{"formula": "antimony sulfobromide", "case": "nanosheet, same cell size and shape as NiSBr", "xc": "LDA", "⟨dNN⟩ [Å]": 2.654, "mean bond length between the Sb site and its 6 nearest neighbours [Å]": 2.747}
{"formula": "Ag2HgSnSe4", "sg": "I-42m", "xc": "PBE", "remark": "doubtful: it includes the strain energy of another functional's geometry", "formation energy [eV per atom]": -0.24}
{"formula": "Mg3CdZn2Se6", "sg": "P3m1", "case": "+2.25% shear strain between [1-100] and [0001]", "xc": "PBE", "mh* (harmonic average over directions) [mₑ]": 0.450, "strain-induced change in total energy [meV atom⁻¹]": 0.626, "shearing stress [GPa]": 0.337}
{"formula": "intermetallic FeCo3PtNi3", "sg": "P-4m2", "case": "ε = +1.6% along [001], all other strain components zero", "xc": "PBE", "magnetic moment [μ_B/atom]": 1.25}